DFT results

AsAl3B4N8 [Pmm2] / PBE+D3(BJ) / volumetric mass density: 3.013 g/cm3 / average distance from each atom to its closest neighbor: 1.588 Å / cell length a: 2.795 Å / b: 5.982 Å / lattice parameter c: 10.26 Å / average nearest-neighbor distance at the 3-coordinate As site: 1.808 Å
Ge2Bi2O5 [P-3m1] / rev-vdW-DF2 / volumetric mass density: 7.686 g/cm3 / average distance from each atom to its closest neighbor: 2.342 Å / cell length a: 3.542 Å / lattice parameter c: 12.79 Å / average nearest-neighbor distance at the 3-coordinate Bi site: 2.265 Å
BaHfInSi2 [Cmmm] / DFT-PBE / volumetric mass density: 6.594 g/cm3 / average distance from each atom to its closest neighbor: 2.778 Å / cell length a: 10.94 Å / b: 11.50 Å / lattice parameter c: 3.897 Å / first-shell ⟨d⟩ at the Si site: 2.697 Å
NiCu [Pm-3m] / DFT-PBEsol / volumetric mass density: 9.384 g/cm3 / average distance from each atom to its closest neighbor: 2.413 Å / cell length a: 2.786 Å / minimum pair distance r_min around Ni sites: 2.413 Å
K3Mo2OBr10 [I4/mmm] / DFT-PBEsol / volumetric mass density: 3.858 g/cm3 / average distance from each atom to its closest neighbor: 2.587 Å / cell length a: 7.300 Å / lattice parameter c: 18.16 Å / first-shell ⟨d⟩ at the Mo site: 1.845 Å
lead scandium niobate (Pb2ScNbO6) [Pmm2] / DFT-PBEsol / volumetric mass density: 7.891 g/cm3 / average distance from each atom to its closest neighbor: 2.036 Å / cell length a: 3.999 Å / b: 8.056 Å / lattice parameter c: 4.234 Å / average nearest-neighbor distance at the 6-coordinate Sc site: 2.090 Å
Zn2TiSnO6 [R3] / DFT-PBEsol / volumetric mass density: 6.002 g/cm3 / average distance from each atom to its closest neighbor: 1.961 Å / cell length a: 5.199 Å / lattice parameter c: 13.95 Å / average nearest-neighbor distance at the 6-coordinate Zn site: 2.141 Å
FeMoPBi [Pm] / DFT-PBE / volumetric mass density: 9.556 g/cm3 / average distance from each atom to its closest neighbor: 2.441 Å / cell length a: 6.371 Å / b: 3.229 Å / lattice parameter c: 6.618 Å / cell angle beta (conventional cell): 90.01 deg
LuScTa2O8 [Cm] / DFT-PBEsol / volumetric mass density: 7.655 g/cm3 / average distance from each atom to its closest neighbor: 1.961 Å / cell length a: 15.48 Å / b: 3.767 Å / lattice parameter c: 5.283 Å / cell angle beta (conventional cell): 91.72 deg
Pb2NbTiO6 [P4/mmm] / DFT (LDA) / volumetric mass density: 8.747 g/cm3 / average distance from each atom to its closest neighbor: 2.114 Å / cell length a: 3.955 Å / lattice parameter c: 7.903 Å / average nearest-neighbor distance at the 6-coordinate Nb site: 1.984 Å
Rb2Pd3S4 [Fddd] / DFT-PBEsol / volumetric mass density: 4.727 g/cm3 / average distance from each atom to its closest neighbor: 2.594 Å / cell length a: 6.111 Å / b: 10.72 Å / lattice parameter c: 26.53 Å / average nearest-neighbor distance at the 3-coordinate S site: 2.337 Å
ordered Sn0.5Ge0.5Sb2Se4 [P2/m] / DFT (r2SCAN) / volumetric mass density: 5.910 g/cm3 / average distance from each atom to its closest neighbor: 2.636 Å / cell length a: 7.074 Å / b: 4.003 Å / lattice parameter c: 13.13 Å / cell angle beta (conventional cell): 97.96 deg
Mg2ZrSnO6 [P4/mmm] / DFT-PBE / volumetric mass density: 4.408 g/cm3 / average distance from each atom to its closest neighbor: 2.177 Å / cell length a: 4.069 Å / lattice parameter c: 8.065 Å / average nearest-neighbor distance at the 12-coordinate Mg site: 2.869 Å
Sr2MoCrO6 [P4/mmm] / DFT (LDA) (remark: not the ground state) / volumetric mass density: 6.106 g/cm3 / average distance from each atom to its closest neighbor: 2.052 Å / cell length a: 3.865 Å / lattice parameter c: 7.631 Å / average nearest-neighbor distance at the 6-coordinate Cr site: 1.918 Å
HfZr2VO8 [C222] / DFT-PBEsol / volumetric mass density: 5.660 g/cm3 / average distance from each atom to its closest neighbor: 1.987 Å / cell length a: 5.541 Å / b: 10.30 Å / lattice parameter c: 5.548 Å / average nearest-neighbor distance at the 6-coordinate V site: 1.948 Å
ZrGe3O8 [P2/c], P2/c order with 25% unlike pairs / DFT-PBEsol / volumetric mass density: 5.302 g/cm3 / average distance from each atom to its closest neighbor: 1.915 Å / cell length a: 5.349 Å / b: 10.78 Å / lattice parameter c: 5.430 Å / cell angle beta (conventional cell): 119.0 deg
tin (Sn) [Ia-3] / DFT-PBEsol / volumetric mass density: 6.278 g/cm3 / average distance from each atom to its closest neighbor: 2.849 Å / cell length a: 7.950 Å / minimum pair distance r_min around Sn sites: 2.849 Å; vs experiment: Sn (white tin, I41/amd): density = 7.3 g/cm³ (293 K)
GeSiO4 [F-43m], at 1.5 GPa / DFT-PBEsol / volumetric mass density: 2.448 g/cm3
A15 Ti3Ir [Pm-3n] / DFT (r2SCAN) / volumetric mass density: 8.926 g/cm3 / average distance from each atom to its closest neighbor: 2.573 Å / cell length a: 4.999 Å / average nearest-neighbor distance at the 12-coordinate Ir site: 2.795 Å; vs experiment: a = 5.009 Å (A15)
PbAg2O2 [I41/amd] / DFT (r2SCAN) / volumetric mass density: 8.955 g/cm3 / average distance from each atom to its closest neighbor: 2.165 Å / cell length a: 5.622 Å / lattice parameter c: 10.68 Å / average nearest-neighbor distance at the 2-coordinate Pb site: 2.453 Å
ordered Sr3Si0.5Ge0.5O [Imm2] / DFT-PBE / volumetric mass density: 4.171 g/cm3 / average distance from each atom to its closest neighbor: 2.688 Å / cell length a: 7.164 Å / b: 10.16 Å / lattice parameter c: 7.201 Å / average nearest-neighbor distance at the 2-coordinate Sr site: 2.571 Å
CsLaSi4 [Pmmm] / DFT-PBEsol / volumetric mass density: 3.928 g/cm3 / average distance from each atom to its closest neighbor: 2.703 Å / cell length a: 3.925 Å / b: 4.414 Å / lattice parameter c: 9.375 Å / average nearest-neighbor distance at the 14-coordinate Cs site: 3.874 Å
MnSnTa2O8 [C2/m], spins alternating (001) planes / DFT-PBEsol / volumetric mass density: 6.393 g/cm3 / average distance from each atom to its closest neighbor: 1.879 Å; vs experiment: MnSnTa2O8 (wodginite, C2/c): density = 7.69 g/cm³ (single crystal, natural mineral)
ScAs [P63/mmc], started as wurtzite / DFT-PBEsol / volumetric mass density: 4.074 g/cm3 / average distance from each atom to its closest neighbor: 2.656 Å / cell length a: 4.601 Å / lattice parameter c: 5.331 Å / minimum pair distance r_min around Sc sites: 2.656 Å